DFT results

| Compound | Symmetry | Functional | Remark | Mean altermagnetic splitting in HSE06 [eV] |
|---|---|---|---|---|
| Fe1 O4 Ru1 | I4₁md, #109 | a study of an altermagnet's splitting in HSE06 (with r²SCAN's k-mesh correction) | from a coarse k-mesh | 0.110 |